First-principles data

Task: estimate the r2SCAN meta-GGA result for the (110) Y3PdCu2 surface in P4/mmm, #123 (7.3 Å thin film).
Answer: average nearest-neighbor distance 2.917 angstrom, geometric slab thickness excluding atomic radii 4.949 angstrom and shortest nearest-neighbor distance 2.821 angstrom

Task: estimate the r²SCAN+SOC result for Hg substituting for Al (site 2 of 2) in D022 VAl3 in I4/mmm (1 in 27).
Answer: N(E) within ~0.4 eV of E_F 0.308 states/eV per atom

Task: estimate the DFT (PBEsol) result for an Au-for-Fe substitution (AuFe) in FeB in Cmcm, #63 (1 in every 12 substituted) (remark: doubtful: it relaxed to a cell whose proportions differ from the given one's by over 8%).
Answer: N(E) within ~0.4 eV of E_F 0.761 states/eV per atom, electron spin polarization in an energy window around E_F -45.73 %, net spin magnetic moment per cell 8.963 μB and largest single-site spin moment (m_max) 1.164 μB

Q: What does rVV10 give for AgInP2Se6 in P-31c, #163?
A: The calculated bandgap energy is 0.3 eV.

Q: What does r²SCAN+rVV10 give for Se substituting for In in wolframite-type InVO4 in P2/c (1 in 8)?
A: The calculated width of the largest electronic gap close to E_F is 1.556 eV and the calculated HOMO-LUMO gap is 0.461 eV.

Q: What does rev-vdW-DF2 give for C substituting for B (site 4 of 4) in W3CrB4 in P1 (1 in 16)?
A: The N(E) within ~0.4 eV of E_F is 0.461 states/eV per atom.

Q: What does r2SCAN meta-GGA give for the (100) In2Te surface in Cmcm, #63 (8.7 Å thin film)?
A: The specific surface energy is 0.3 J/m2.

Task: estimate the r²SCAN+rVV10 result for the (11-20) SrNiAl2 surface in R3m, #160 (10.5 Å thin film).
Answer: workfunction 3.5 eV

Q: What does PBEsol+DMFT give for a free-standing 2D crystal of CuCN2 in Cmcm, #63 (thickness of 2 layers)?
A: The maximum dynamically screened moment of a d shell in the paramagnetic state is 0.046 μB, the largest instantaneous d-shell moment m_inst is 0.575 μB and the quasiparticle mass enhancement is 1.065.

Q: What does optB86b-vdW+SOC give for NiGaSi2O6 in R3, #146?
A: The N(E) within ~0.4 eV of E_F is 0.302 states/eV per atom, the largest single-site spin moment (m_max) is 1.180 μB and the magnitude of the largest atomic orbital magnetic moment is 0.137 μB.

Task: estimate the DFT (PBEsol) result for InGa4AlN3As3 in P3.
Answer: ΔE_f -0.2 eV/atom

Task: estimate the DFT (PBEsol) result for Ni substituting for Pt (next to 2 Ag and 10 Pt) in Pt13Ag3 in P-6m2 (1 in 26).
Answer: substitutional energy 0.1 eV

Q: What does r2SCAN meta-GGA give for Ga5PAs4 in I-4m2, #119?
A: The harmonic mean of the directional hole effective masses is 0.143 m₀.

Task: estimate the PET-MAD-S 1.6+D3(BJ) (machine-learned potential) result for the (10-10) Sc2S3 surface in R-3c, #167 (7.4 Å thin film).
Answer: specific surface energy 0.8 J/m2

Q: What does DFT (PBEsol) give for V2Pd3Au3 in Fmmm, #69?
A: The magnetization M is 0.6 Bohr magnetons per atom.

Q: What does HSE06 hybrid DFT give for Ti2Pt6Cu3Ag in Cm?
A: The volume is 14 Å^3/atom.

Q: What does r2SCAN meta-GGA give for the (10-10) wurtzite BP surface (8.3 Å thin film)?
A: The ionisation energy is 5.3 eV.

Task: estimate the DFT (PBEsol) result for BaSrFe2Rh2P4 in C222, #21.
Answer: N(E) within ~0.4 eV of E_F 0.455 states/eV per atom, G_H 57.32 GPa, isotropic Young's modulus in the Voigt–Reuss–Hill (VRH) scheme 144.1 GPa, highest zone-center phonon frequency of the computed cell 430.1 cm-1, excess enthalpy over a mechanical mixture of I-4m2 BaFeRhP2 and I-4m2 SrFeRhP2 6.769 meV/atom and Poisson's ratio from the Hill-averaged bulk and shear moduli 0.257

Task: estimate the r²SCAN+D3(BJ) result for a neutral O interstitial in In6Ga2N5As3 in P3m1 (48-atom cell, from the pure elements) (remark: doubtful: it includes the strain energy of another functional's geometry).
Answer: defect formation enthalpy ΔH_f -2.4 eV

Q: What does DFT (PBEsol) give for the (100) Mo3Al8 surface in C2/m, #12 (4.5 Å thin film)?
A: The workfunction is 4.1 eV.

Task: estimate the r²SCAN+D3(BJ) result for a free-standing 2D crystal of HfVSnS6 in Cm, #8 (thickness of 2 layers).
Answer: ionisation energy 6.4 eV

Task: estimate the r²SCAN+rVV10 result for a neutral interstitial H atom (H_i) in Cd4SnGeO8 in C2/m, #12 (28-atom host supercell, chemical potentials taken from the elemental phases).
Answer: defect formation enthalpy ΔH_f 0.3 eV

Task: estimate the r2SCAN meta-GGA result for the neutral Co vacancy (VCo) in Fe5Co in P4/mmm, #123 (24-atom supercell).
Answer: N(E) within ~0.4 eV of E_F 0.577 states/eV per atom, electron spin polarization in an energy window around E_F -41.77 %, net spin magnetic moment per cell 57.71 μB and largest single-site spin moment (m_max) 2.887 μB

Task: estimate the LAK result for Mg4HfZrPb2 in P4/mmm, #123.
Answer: N(E) within ~0.4 eV of E_F 0.430 states/eV per atom

Q: What does HSE06 hybrid DFT give for the neutral C vacancy (VC) (site 4 of 5) in HfZr3WC5 in R3m, #160 (30-atom host supercell, chemical potentials taken from the elemental phases) (remark: doubtful: it includes the strain energy of another functional's geometry)?
A: The defect formation enthalpy ΔH_f is -0.6 eV.

Task: estimate the HSEsol result for the (101) GdFe2B2 surface in I4/mmm, #139 (6.7 Å thin film).
Answer: N(E) within ~0.2 eV of E_F 0.165 states/eV per atom, electron spin polarization in an energy window around E_F 87.26 % and largest single-site spin moment (m_max) 6.950 μB

Q: What does DFT (PBEsol) give for the (11-20) Sc2PBi surface in P6_3/mmc, #194 (9.4 Å thin film)?
A: The specific surface energy is 1.2 J/m2.

Task: estimate the HISS result for the (100) surface of GaAl2AsSb2 in I-4m2 (4.2 Å film) (remark: doubtful: it includes the strain energy of another functional's geometry).
Answer: specific surface energy 0.6 J/m2

Task: estimate the HSE06 hybrid DFT result for the (100) Pt2Pd2Ni5 surface in C2/m, #12 (5.2 Å thin film).
Answer: magnetization M 0.7 Bohr magnetons per atom

Q: What does DFT (PBEsol) give for As substituting for W in delta-WN in P-6m2 (1 in 18)?
A: The substitutional energy is 2.0 eV.

Task: estimate the HSE06 hybrid DFT result for the neutral Ir vacancy (VIr) (site 3 of 3) in La2Ir4GaAs3 in P-4m2, #115 (30-atom supercell).
Answer: N(E) within ~0.4 eV of E_F 0.375 states/eV per atom

Q: What does r²SCAN+D3(BJ)-ATM give for Ag8Cu in P-1 (remark: doubtful: it includes the strain energy of another functional's geometry)?
A: The ΔE_f is 0.0 eV/atom.